Simulation summary

When the magnesium aluminum sulfide Mg₃Al₂S₆ in R3 is calculated with r2SCAN+rVV10, the shear modulus is 20 GPa and the Young's modulus is 52 GPa. When the copper gallium aluminum oxide Cu₂GaAlO₄ in P-3m1 is calculated with r2SCAN, the shear modulus is 76 GPa and the Young's modulus is 200 GPa. We ran r2SCAN+rVV10 on PdPb₂ intermetallic in I4/mcm and found that its shear modulus is 22 GPa and its Young's modulus is 60 GPa. When Th2Zn17-type Sm₂Fe₁₅Al₂ is calculated with r2SCAN, the shear modulus is 63 GPa and the Young's modulus is 162 GPa. When the scandium indium telluride ScInTe₃ in Cmc2₁ is calculated with r2SCAN+rVV10, the shear modulus is 14 GPa and the Young's modulus is 36 GPa. When HoSnBi intermetallic in Cmcm is calculated with r2SCAN+rVV10, the shear modulus is 36 GPa and the Young's modulus is 90 GPa. When the yttrium bismuth telluride Y₅Bi₄Te in I4/m is calculated with r2SCAN+rVV10, the shear modulus is 38 GPa and the Young's modulus is 95 GPa. When Mn3Fe3Ga2 in P-4m2 is calculated with r2SCAN, the shear modulus is 42 GPa and the Young's modulus is 113 GPa. When Cs₄KLiGa₂F₁₂ in R-3m is calculated with r2SCAN, the shear modulus is 16 GPa and the Young's modulus is 43 GPa. We ran r2SCAN on Ag₂CdSiTe₂Se₂ in C2 and found that its shear modulus is 14 GPa and its Young's modulus is 39 GPa. We ran r2SCAN+rVV10 on Ta₈Tc intermetallic in I4/mmm and found that its shear modulus is 78 GPa and its Young's modulus is 209 GPa. We ran r2SCAN+U+rVV10 on copper(II) monofluorophosphate in P-1 and found that its shear modulus is 19 GPa and its Young's modulus is 48 GPa. We ran r2SCAN on Ba₅Al₅Pb intermetallic in P-6m2 and found that its shear modulus is 20 GPa and its Young's modulus is 50 GPa. When TiTaN in P3m1 is calculated with r2SCAN, the shear modulus is 134 GPa and the Young's modulus is 341 GPa. When the bismuth zinc oxide Bi₄ZnO₉ in P2/c is calculated with r2SCAN, the shear modulus is 38 GPa and the Young's modulus is 99 GPa. We ran r2SCAN+rVV10 on Cs₃SbS₃ in P2₁3 and found that its shear modulus is 6 GPa and its Young's modulus is 16 GPa. When elpasolite caesium silver antimony chloride is calculated with r2SCAN+rVV10, the shear modulus is 12 GPa and the Young's modulus is 33 GPa. We ran r2SCAN on the praseodymium zinc antimonide Pr₂ZnSb₄ in P-4m2 and found that its shear modulus is 31 GPa and its Young's modulus is 81 GPa. We ran r2SCAN+U on BiNiIO₆ in P312 and found that its shear modulus is 60 GPa and its Young's modulus is 158 GPa. When the indium aluminum oxide InAlO₃ in Pnma is calculated with r2SCAN, the shear modulus is 118 GPa and the Young's modulus is 300 GPa. We ran r2SCAN on the zirconium titanium carbide ZrTiC in C2/m and found that its shear modulus is 68 GPa and its Young's modulus is 173 GPa. We ran r2SCAN on the yttrium arsenide Y₆As₅ in C2/m and found that its shear modulus is 49 GPa and its Young's modulus is 119 GPa. When WTeSe in C2/m is calculated with r2SCAN+rVV10, the shear modulus is 25 GPa and the Young's modulus is 63 GPa. When Ag2HgGeS4 in I-42m is calculated with r2SCAN+rVV10, the shear modulus is 14 GPa and the Young's modulus is 40 GPa.